Simulation summary

compound	space group	system	functional	wavenumber of the lowest-lying optical phonon at the Brillouin zone centre (negative if imaginary) [1/cm]
zinc-blende InP	F-43m	+1% biaxial strain in the (110) plane	GFN1-xTB (tight binding)	324.3
TaSe2H	R3m	lattice parameters set to TaS2H values	rVV10	158.2